Computed values

Task: estimate the r2SCAN+rVV10 result for amorphous Sb39Se28S19Te14 (remark: a learned potential made the glass).
Answer: density 5.068 g/cm³, Young's modulus 20.933 GPa, mean bond length 2.655 Å and formation energy -0.153 eV/atom

Q: What does r2SCAN+rVV10 give for amorphous Si$_{0.66}$Al$_{0.34}$O$_{1.83}$ (remark: a learned potential made the glass)?
A: The density is 2.38 g/cm³.

Q: What does r2SCAN+rVV10 give for amorphous Al$_{0.72}$Zr$_{0.28}$O$_{1.64}$ (remark: a learned potential made the glass)?
A: The electronic dielectric constant is 3.41 and the static dielectric constant is 12.9.

Task: estimate the r²SCAN result for amorphous Fe$_{0.65}$B$_{0.29}$P$_{0.06}$ (remark: a learned potential made the glass).
Answer: density 6.97 g/cm³

Q: What does r2SCAN+rVV10 give for amorphous As$_{0.13}$Sb$_{0.32}$Te$_{0.55}$ (remark: a learned potential made the glass)?
A: The harmonic heat capacity (100 K) is 0.174 J/(g K), the harmonic heat capacity (150 K) is 0.192 J/(g K), the harmonic heat capacity (200 K) is 0.199 J/(g K), the harmonic heat capacity (250 K) is 0.203 J/(g K), the harmonic heat capacity (300 K) is 0.205 J/(g K) and the harmonic heat capacity (400 K) is 0.207 J/(g K).

Task: estimate the r2SCAN+rVV10 result for amorphous Si–N (46.5 at.% Si and 53.5 at.% N, mass density 2.68 g cm⁻³) (remark: a learned potential made the glass).
Answer: harmonic heat capacity (100 K) 0.171 J/(g K), harmonic heat capacity (150 K) 0.329 J/(g K), harmonic heat capacity (200 K) 0.477 J/(g K), harmonic heat capacity (250 K) 0.605 J/(g K), harmonic heat capacity (300 K) 0.711 J/(g K) and harmonic heat capacity (400 K) 0.865 J/(g K)

Q: What does r2SCAN+rVV10 give for amorphous Si$_{0.56}$Al$_{0.44}$O$_{1.78}$ (remark: a learned potential made the glass; this method failed its lab check; its conductivities tend to be low)?
A: The Allen-Feldman thermal conductivity (600 K) is 1.20 W/(m K).

Task: estimate the r²SCAN result for amorphous Zr$_{0.77}$Ni$_{0.09}$Ta$_{0.06}$P$_{0.08}$ (remark: a learned potential made the glass; this method failed its lab check).
Answer: total thermal conductivity (100 K) 1.95 W/(m K), total thermal conductivity (150 K) 2.77 W/(m K), total thermal conductivity (200 K) 3.55 W/(m K), total thermal conductivity (250 K) 4.33 W/(m K), total thermal conductivity (400 K) 6.67 W/(m K) and total thermal conductivity (500 K) 8.26 W/(m K)